## Cd5Be3S7Te (Cm)
MACE-MPA-0 (machine-learned potential) results
formation energy per atom: -0.7 eV per atom

## C4Cl3CoO4Si (R3, #146)
r2SCAN+D3(BJ) results
bulk elastic modulus: 9 GPa

## ScAl2 (P6/mmm, #191)
GGA-PBEsol results
volume: 18 A^3/atom

## Sr2Mg2ZnHg3Si4 (Cm, #8)
r²SCAN results
density of states within about 0.4 eV of the Fermi energy: 0.156 states/eV per atom
G_VRH: 23.98 GPa
Hill-averaged Young's modulus: 63.08 GPa
Poisson's ratio (Voigt–Reuss–Hill average): 0.315
longitudinal wave velocity of the polycrystalline aggregate: 3.759 km s⁻¹
polycrystalline transverse sound velocity: 1.952 km s⁻¹

## Gd4SnPTe2 (Imma, #74), C2/m site ordering, fraction of unlike pairs = 62%
GGA-PBEsol results
volume: 28 A^3/atom

## BaCu2TiS4 (I222, #23)
GW (G0W0@HSE06) results
calculated energy gap: 2.0 eV

## RbCuF6 (R-3, #148)
GGA-PBEsol results
remark: without LO-TO splitting
ω_max(Γ): 628 cm-1

## Co5AlCu (I4mm)
GGA-PBEsol results
magnetic moment: 0.9 μB per atom

## FeAuBi4 (P2/m, #10), same cell size and shape as FeAuSb4
BEEF-vdW results
density of states within about 0.2 eV of the Fermi energy: 0.565 states/eV per atom

## lanthanum zirconate (La2Zr2O7) (C2/m, #12), (001) in-plane biaxial strain of -1.5%
HSE results
lattice parameter along the a axis: 7.020 Å
length of lattice vector b: 9.932 Å
unit cell dimension c: 5.760 Å
crystallographic density D_x: 4.812 g/cm³
average distance from each atom to its closest neighbor: 2.049 Å
shortest center-to-vertex distance in the O coordination polyhedron: 1.974 Å
experiment: unstrained La2Zr2O7 (pyrochlore, Fd-3m): density 6.05 g/cm³ (ceramic, theoretical X-ray density, XRD lattice constant)

## AgAu2Pb (Cmc21, #36)
r²SCAN results
remark: doubtful: it relaxed to a cell whose proportions differ from the given one's by over 8%
density of states within about 0.2 eV of the Fermi energy: 0.398 states/eV per atom

## CeNiMg3Al (Cmcm)
MS1 results
density of states within about 0.4 eV of the Fermi energy: 0.994 states/eV per atom
degree of spin polarisation around E_F: 33.02 %
largest atomic spin magnetic moment: 0.890 Bohr magnetons